- silver indium gallium telluride (Ag2InGaTe4) (I-4): r2SCAN+rVV10 and r2SCAN hole polaron mass 0.31 m_e
- iron boride (FeB2) (Pnma): DFT (r2SCAN) hole polaron mass 1.0 m_e
- chalcopyrite MgSiP2 (I-42d): DFT (r2SCAN) hole polaron mass 0.54 m_e
- Sn4TeS3 (Pm): r2SCAN+rVV10 and r2SCAN hole polaron mass 0.60 m_e
- alpha-Mg2C3: DFT (r2SCAN) hole polaron mass 2.2 m_e
- zirconium tin sulfide (ZrSnS4) (C2/m): r2SCAN+rVV10 and r2SCAN hole polaron mass 2.0 m_e
- hafnium nickel ruthenium antimonide (Hf2NiRuSb2) (I-42d): DFT (r2SCAN) hole polaron mass 0.60 m_e
- zirconium ruthenium palladium antimonide (Zr2RuPdSb2) (I-42d): DFT (r2SCAN) hole polaron mass 0.70 m_e
- zinc beryllium selenide (ZnBeSe2) (Pmn21): DFT (r2SCAN) hole polaron mass 0.68 m_e
- Ag2Ga2TeSe3 (C2): r2SCAN+rVV10 and r2SCAN hole polaron mass 0.34 m_e
- LuSBr (Pmmn): r2SCAN+rVV10 and r2SCAN hole polaron mass 1.1 m_e
- MoWTe3Se (P3m1): r2SCAN+rVV10 and r2SCAN hole polaron mass 0.75 m_e
- BeSnAsP (I212121): DFT (r2SCAN) hole polaron mass 0.28 m_e
- Ga3AlP4 (I-42m): DFT (r2SCAN) hole polaron mass 0.48 m_e
- Ag2Ga2Se3S (C2): DFT (r2SCAN) hole polaron mass 0.54 m_e
- copper scandium sulfide (CuScS2) (P2/m): DFT (r2SCAN) hole polaron mass 0.83 m_e
- hafnium titanium oxide (HfTiO4) (P2/c): DFT (r2SCAN) hole polaron mass 4.9 m_e
- GaCuSeS (Cc): DFT (r2SCAN) hole polaron mass 0.56 m_e
- calcium magnesium oxide (CaMg3O4) (Pmmm): DFT (r2SCAN) hole polaron mass 6.9 m_e
- In2AsP (P-4m2): r2SCAN+rVV10 and r2SCAN hole polaron mass 0.48 m_e
- willemite (Zn2SiO4): DFT (r2SCAN) hole polaron mass 22 m_e